Calculated properties

An Ar_i center in ceria (CeO2) was studied in hybrid DFT (HSE06) (remark: the carriers may be the host's own; r2SCAN misplaces the host's 4f levels; a lower state may be missing; the guest may have taken a host atom's site; the host's gap may be too narrow; this method missed its lab check), where its (2+/0) charge transition level above the VBM equals 0.48 eV and its (2+/0) charge transition level below the CBM equals 3.15 eV.
A W_Mg center in ordered Mg0.5Zn0.5Se [P-4m2] (chemically ordered alloy) was studied in DD-RSH-CAM (remark: spin-orbit coupling matters here, and is left out; less sure for a partly filled d or f shell; a charge may not be stable), where its (3+/2+) charge transition level above the VBM equals 0.03 eV and its (3+/2+) charge transition level below the CBM equals 3.72 eV.
An Al_Ti center in rutile TiO2 (total spin moment of 2 μB in the +1 charge state and 1 μB in the 0 charge state) was studied in HISS (remark: depends on the cell's size; the host itself traps this carrier about as well; this method missed its lab check), where its (+/0) charge transition level above the VBM equals 0.87 eV and its (+/0) charge transition level below the CBM equals 3.29 eV.
Within DD-r2SCAN, Sb on Si's site next to a vacancy of Si in diamond cubic Si [Fd-3m] (in its lowest form at each charge) (remark: the spin is unsure) is found to have a (0/-) charge transition level above the VBM of 0.74 eV, a pressure coefficient of the (0/-1) charge transition level with respect to the valence band edge of -27 meV/GPa and a pressure coefficient of the depth of the (0/-1) charge transition level below the conduction band edge of 10 meV/GPa.
An Ag_Hf center in HfO2 [P42/nmc] was studied in r2SCAN with HSE06 band edges (remark: less sure for a partly filled d or f shell; the host's gap may be too narrow), where its (+/-) charge transition level above the VBM equals 1.58 eV, its (+/-) charge transition level below the CBM equals 4.78 eV, its (-/2-) charge transition level above the VBM equals 1.80 eV, its (-/2-) charge transition level below the CBM equals 4.56 eV, its (2-/3-) charge transition level above the VBM equals 2.44 eV and its (2-/3-) charge transition level below the CBM equals 3.93 eV.
Within DD-r2SCAN, B on Mg's site in MgO [Fm-3m] (net spin 0 μB at charge +1 and 1 μB at charge 0) is found to have a (+/0) charge transition level above the VBM of 6.76 eV and a (+/0) charge transition level below the CBM of 1.86 eV.
Within DFT (r2SCAN), Au on In's site in bixbyite In2O3 [Ia-3] (on the In site with 6 O neighbours at a mean 2.19 Å, net spin 1 μB at charge +1 and 0 μB at charge 0, in a metastable form at charge +1) (remark: one charge is never the lowest (negative U); this method missed its lab check) is found to have a (+/0) charge transition level above the VBM of 0.69 eV and a (+/0) charge transition level below the CBM of 0.98 eV.
An Ag_Al center in AlSb was studied in DD-RSH-CAM (remark: spin-orbit coupling matters here, and is left out; may be too deep; less sure for a partly filled d or f shell), where its (-/2-) charge transition level above the VBM equals 0.81 eV and its (-/2-) charge transition level below the CBM equals 0.98 eV.
Within DD-r2SCAN, a Cu_Sn center in rutile SnO2 (total spin moment of 2 μB in the -1 charge state and 1 μB in the -2 charge state) is found to have a (-/2-) charge transition level above the VBM of 2.91 eV and a (-/2-) charge transition level below the CBM of 1.08 eV.
A H_i-Cl_C pair in 4H-SiC (quasi-cubic C site, spin moment 0 μB in charge state +2 and 1 μB in charge state +1) was studied in HISS (remark: this method missed its lab check), where its (2+/+) charge transition level above the VBM equals 2.64 eV and its (2+/+) charge transition level below the CBM equals 1.04 eV.
Within r2SCAN+rVV10 + spin-orbit coupling, an interstitial of N within the atomic layer of free-standing single-layer InSe (remark: such values missed their lab check) is found to have a (+/0) charge transition level above the VBM of 0.12 eV, a (+/0) charge transition level below the CBM of 1.93 eV, a position of the +1/0 defect transition level relative to E_vac of -6.12 eV, a (0/-) charge transition level above the VBM of 0.99 eV, a (0/-) charge transition level below the CBM of 1.06 eV and a position of the 0/-1 defect transition level relative to E_vac of -5.25 eV.
An Ar_i center in ferroelectric SrBi2Ta2O9 was studied in DD-RSH-CAM (remark: the carriers may be the host's own; a lower state may be missing; the guest may have taken a host atom's site; this method missed its lab check), where its (2+/0) charge transition level above the VBM equals 2.30 eV and its (2+/0) charge transition level below the CBM equals 2.13 eV.
Within G0W0 from r2SCAN + r2SCAN relaxation energies, Cl on As's site in luzonite Ga3AlAs4 [P-43m] (an ordered alloy) (remark: not converged with the cell's size; not checked against measurements) is found to have a (2+/0) charge transition level above the VBM of 1.22 eV.
A F_N center in sinoite (Si2ON2) was studied in DD-RSH-CAM (remark: the host's gap may be too wide), where its (0/2-) charge transition level above the VBM equals 5.92 eV and its (0/2-) charge transition level below the CBM equals 2.21 eV.
Within DD-r2SCAN, a Zr_Si-As_Si pair in alpha-quartz SiO2 [P3221] (total spin moment of 1 μB in the 0 charge state and 0 μB in the -1 charge state) (remark: one charge is never the lowest (negative U)) is found to have a (0/-) charge transition level above the VBM of 5.46 eV and a (0/-) charge transition level below the CBM of 5.12 eV.
A Ti_C center in Si2CN4 [Aea2] was studied in G0W0 from r2SCAN + r2SCAN relaxation energies (remark: less sure for a partly filled d or f shell; the carriers may be the host's own; a charge may not be stable; the host's gap may be too narrow; not converged with the cell's size; not checked against measurements), where its (0/-) charge transition level above the VBM equals 4.92 eV and its (-/2-) charge transition level above the VBM equals 5.09 eV.